First-principles data

At the DFT (r2SCAN) level, CoGa2 in P4/mmm shows a shear modulus of elasticity of 72 GPa.
At the r2SCAN+rVV10 level, NNb2O4Tl in P2_1/m shows a cell volume per atom of 15.6 Å3/atom.
At the DFT (r2SCAN) level, EuNi5InAs2 in P4/mmm shows a formation energy per atom of -0.48 eV/atom.
At the r2SCAN+rVV10 level, BiPaSb in P4/nmm shows a formation energy per atom of -0.46 eV/atom.
According to hybrid DFT (HSE06), rubidium hexafluorotantalate(V) in R-3 has a computed band gap E_g of 8.61 eV.
According to PET-OMat, anharmonic (SCPH), at 300 K, on a structure that the potential relaxed and DFT didn't, AcBaCu2O5 in P4/mmm (temperature: 300) has a volume at 300 K from SCPH with a machine-learned potential of 14.68 Å3/atom.
According to DFT (r2SCAN), As2Li4Mg in R3m has a cell volume per atom of 16.5 Å3/atom.
At the hybrid DFT (HSE06) level, GaH2Rb in Pnma shows a computed minimum vertical gap between the valence and conduction bands of 1.85 eV, a ρ_calc of 3.18 g cm⁻³ and an energy relative to competing phases of -32 meV/atom.